Calculated properties

HfVRuNi (space group P4mm, tetragonal), on the lattice of HfTiRuNi; GGA-PBEsol; mean distance to the nearest neighbour 2.623 Å; mean distance from the V site to its 8 nearest neighbours 2.583 Å